With DD-PBE0 on HSE06 geometries, we obtain for C on O's site next to Nb on Zr's site in monoclinic ZrO2 in P21/c (charge 0, spin 1/2, on the O site with 4 Zr at a mean 2.21 Å, about C1 symmetry, nucleus: Zr with 6 O at 2.04 to 2.32 Å and 1 C at 2.27 Å, 2.27 Å from the atom with the most spin) (remark: hardly checked against measurements for such a metal; this charge is never the stable one; the isotropic part lacks core polarization) a Zr-91 spin-dipolar hyperfine constant A_dip (A∥ = A_iso + 2A_dip) of -5.33 MHz.

With DD-PBE0 on HSE06 geometries, we obtain for a nitrogen substitutional on oxygen neighboring an aluminum substitutional on hafnium (N_O–Al_Hf) in HZO in Pc (polar orthorhombic phase, Hf and Zr in alternate (001) planes, charge -1, spin 1/2, on the O site with 2 Hf and 1 Zr at a mean 2.11 Å, about C1 symmetry, nucleus: Zr with 6 O at 2.01 to 2.34 Å and 1 N at 2.25 Å, 2.25 Å from the atom with the most spin) (remark: this charge is never the stable one; the isotropic part lacks core polarization) a Zr-91 spin-dipolar hyperfine constant A_dip (A∥ = A_iso + 2A_dip) of -0.99 MHz.